[HSE06 ΔSCF on r2SCAN+rVV10 geometries] hydroxylated (-111) surface of monoclinic ZrO₂ with 4.5 bridging OH groups per nm², surface Zr atom (bonded to 6 O, and to Cl of the adsorbate; 1.5 Å below the adsorbate-free surface's top heavy atom; one of 2 alike) beside reacted PCl3 (split into ClP (on O) and 2 × Cl (on Zr)), coverage 0.75 × 10¹⁴ cm⁻² (remark: its lab check passed, but had no case like this; its calibration, in a metal, may not carry over; other products may be lower; less sure for a transition metal in a compound): Zr 3d5/2 BE (vs. E_vac of the adsorbate-free surface, one-point calibration to experiment) = 186.29 eV